First-principles data

Calculations on Ca2LaAg2In7 in R-3m with r²SCAN yield an average DOS within approximately ±0.4 eV of the Fermi level of 0.403 states/eV per atom.

Calculations on Sc₃Hf₂ZrRu₃Ir₃ in Imm2 (-2.25% (010) biaxial strain) with r²SCAN yield an average DOS within approximately ±0.4 eV of the Fermi level of 0.278 states/eV per atom, an E_strain of 19.06 meV/atom and an average in-plane normal stress (+ tensile, − compressive) of -8.480 GPa.

With rev-vdW-DF2, we obtain for U2RhTl8 in P4/mmm an average DOS within approximately ±0.4 eV of the Fermi level of 1.262 states/eV per atom, a spin polarisation in the vicinity of the Fermi level of 50.69 % and a maximum spin magnetic moment on a single atom of 2.104 μB.

With r²SCAN, we obtain for SrLaVO₄ in I4mm an average DOS within approximately ±0.4 eV of the Fermi level of 0.230 states/eV per atom, a spin polarisation in the vicinity of the Fermi level of 99.03 %, a maximum spin magnetic moment on a single atom of 1.544 μB and an E − E(Cmmm) of -3.73 meV/atom.

Calculations on Sc₂TiN₃ in Cmcm with HSE yield an average DOS within approximately ±0.4 eV of the Fermi level of 0.182 states/eV per atom.

Calculations on La₃YAu₄Sn₄ in C2/m with r²SCAN+SOC yield an average DOS within approximately ±0.4 eV of the Fermi level of 0.414 states/eV per atom.

With r²SCAN+rVV10, we obtain for Ti₃SnSe₃Te₅ in P3m1 (lattice parameters set to Ti₃VSe₃Te₅ values) an average DOS within approximately ±0.4 eV of the Fermi level of 0.499 states/eV per atom.

With r²SCAN, we obtain for Ni4AgPdSn8 in C2/m (-3% biaxial strain in the (001) plane) an average DOS within approximately ±0.4 eV of the Fermi level of 0.323 states/eV per atom and an average in-plane normal stress (+ tensile, − compressive) of -5.386 GPa.